Computed values

According to LAK on r2SCAN geometries, 1.3×10²¹ cm⁻³ Tl-doped SiC (polytype 4H, P63mc, Si-site dopant fraction 2.78%) (periodic array of neutral dopants, site beside 4 C (hexagonal), at the undoped r2SCAN lattice, site symmetry 3m, no spin-orbit coupling) (remark: not checked against measurements; another form is close in energy, and other methods may prefer it; the valence band edge is ill-defined) has a calculated centroid of the second-lowest minority-spin impurity band in the band gap, measured from the valence band maximum of 0.47 eV, a calculated bottom of the second-lowest minority-spin impurity band in the gap above the valence band edge of 0.21 eV, a calculated upper band edge of the second-lowest minority-spin defect band in the gap, relative to the valence band top of 0.65 eV, a filling of the second-lowest minority-spin dopant-induced band in the gap of 18 %, a Tl site projection of the second-lowest impurity band in the minority-spin gap of 17 % and a site-projected weight on the neighbors of Tl (second in-gap impurity band from the bottom, minority spin) of 38 %.
According to RPBE on r2SCAN geometries, iron diffusing interstitially in molybdenum monophosphide (space group P$\bar{6}$m2) has a μ(Fe) in the lowest-energy state of 0.42 Bohr magnetons.
At the RPBE level, tantalum trialuminide (space group I4/mmm) (D022 structure, under a constant hydrostatic tension of 2 GPa, in shear on (001) along [010], other stresses relaxed, stress and strain counted from the hydrostatic state) shows a true stress in shear at 1.4% strain of 1.32 GPa, a true stress in shear at 3.5% strain of 3.26 GPa, a true stress in shear at 7% strain of 6.33 GPa, a true stress in shear at 10.5% strain of 9.03 GPa, a true stress in shear at 14% strain of 11.2 GPa and a true stress in shear at 17.5% strain of 12.7 GPa.
According to DFT-HSE06, N_O near the Al$_2$O$_3$/Al$_{0.25}$Ga$_{0.75}$N(0001) interface (1.0 Å into the amorphous Al2O3 from interface 1, the Ga face, (0001), of Al0.25Ga0.75N against Al2O3, at a site bonded to 2 Al + 1 Ga) (remark: one site in one model; includes a wider rearrangement of the stack; not converged with the cell's size; this method missed its lab check) has an effective electron correlation energy, U_eff, of the defect in charge state +1 of -0.60 eV.
At the r2SCAN+rVV10//rev-vdW-DF2 level, the elementary step AlH$_3$(N(CH$_3$)$_3$)(ads) → AlH$_2$(N(CH$_3$)$_3$)(ads) + H(ads) on Mo(110) bearing a F precoverage of 10.7 nm⁻² (1.12 nm² cell) (remark: the same calculation in rev-vdW-DF2 missed its lab check on clean surfaces' barriers; the layer rearranges into a higher form than its reference, and a lower one may exist; an adsorbed state may be short-lived; it may split as it lands; the layer has a lower arrangement that the search missed) shows a forward activation barrier from the adsorbed reactant of 0.07 eV.
According to DFT-r2SCAN, Na on Zn's site in zinc-blende ZnS (space group F-43m) (charge -1) has a mean QTAIM charge q(S) of 4 atoms 2.6 Å from the centre of the defect of -1.02 e and a mean QTAIM charge q(Zn) of 12 atoms 3.8 Å from the centre of the defect of 0.94 e.
According to DFT-r2SCAN, Te_P at the P core of the 30° Shockley partial dislocation in indium monophosphide (space group F$\bar{4}$3m) (Burgers vector 1/6⟨112⟩, line along ⟨110⟩, glide plane (111), core structure: glide set, with its core atoms paired along the line, one defect per 16.7 Å of line) (remark: this method missed its lab check in Si; includes the potential of a charged line, which depends on the cell) has a binding energy to the dislocation (positive = attractive) at a Fermi level 0.49 eV above the VBM of 0.10 eV and a binding energy to the dislocation (positive = attractive) at a Fermi level 0.99 eV above the VBM of 0.93 eV.
According to DFT-r2SCAN, interstitial C at the perfect screw dislocation in Ge (space group Fd-3m) (Burgers vector 1/2⟨110⟩, line along ⟨110⟩, core structure: glide set, reconstructed with a double period, one defect per 16.1 Å of line) has a d$_{NN}$(C), bulk, q = 0 of 1.83 Å, a Löwdin atomic charge on C in the bulk (q = 0) of -0.85 e and a relaxation volume in the bulk, charge state 0 of 12.7 Å^3.
According to r2SCAN+rVV10//rev-vdW-DF2, the reaction Al(CH3)* + H* → Al* + CH4* on Al/Ru-terminated RuAl(110) (remark: this method puts whole depositions too far uphill; the slab's lower magnetic state isn't used) has a reaction energy at infinite separation of the adsorbed species of 0.70 eV.
According to DFT-PBEsol, a single Au adatom on Ag(110) (remark: the same calculation in r2SCAN+rVV10 missed its lab check on barriers) has an adatom migration barrier for hopping in the most favorable direction of 0.411 eV, an activation energy for adatom hopping in the second easiest direction of 1.139 eV and an exchange diffusion barrier with a surface atom of 0.322 eV.
At the DFT-r2SCAN level, an O atom (bonded to 3 Ga; 2.88 Å from the defect) at an O vacancy holding one H (charge -1; as H on metal; the missing O was bonded to 3 Ga; nearest metals Ga at 1.6 Å, Ga at 1.7 Å, Ga at 2.2 Å, Zn at 3.3 Å and Ga at 3.5 Å) in amorphous ternary oxide containing gallium and zinc in a mole ratio of 2 to 1 (remark: such values missed their lab check; a learned potential made the glass; metals trap two of the electrons) shows a ¹⁷O C_Q of 5.38 MHz and an asymmetry parameter of the nuclear quadrupole interaction of 0.72.
According to ωB97M-V//ωB97X-D3(BJ), the insertion AlF$_3$(g) + GeH$_2$(g) → Al(GeH$_2$F)F$_2$(g) (remark: this method missed its lab check on activation energies) has a H(TS) − ΣH(isolated starting reactants) at 298 K for step 2 of 2 on the singlet path of -47.4 kJ/mol.
According to G0W0@ωB97X-D3(BJ)//ωB97X-D3(BJ), gaseous ZnMe(NHtBu) (name: (tert-butylamido)(methyl)zinc) has a binding energy of occupied level 1 counted down from the HOMO, degenerate levels counted once of 8.1 eV.
According to B2GP-PLYP-D3(BJ)//ωB97X-D3(BJ), ScCl$_3$·OC4H8 → ScCl$_2$·OC4H8 + Cl, isolated molecules (thf: tetrahydrofuran) (remark: not checked against measurements) has a bond strength (BDE, 0 K) of 5.37 eV.
At the RPBE level, Mn substituting for Al at the coincidence interface of Al3Sc(111) with Ti(0001) (one solute atom per 0.87 nm², matched at 1:4 surface cells, rotated by 0°, Ti strained by -1.6% and -1.6%) (remark: the same calculation in r2SCAN missed its lab check; an idealized interface, with no sites tried inside the Ti; the conductor would break within itself first) shows a Rice-Wang strengthening energy per solute atom (positive = strengthening, negative = embrittling), solute remaining on the Al$_3$Sc surface of 0.16 eV.
According to CCSD(T)//ωB97X-D3(BJ), the gas-phase dissociative ionization e⁻ + Hf(iPr)Cl3 → Hf(iPr)Cl2 + Cl⁺ + 2 e⁻ (remark: not checked against measurements) has a minimum energy thermochemically required for the reaction at 0 K of 18.38 eV.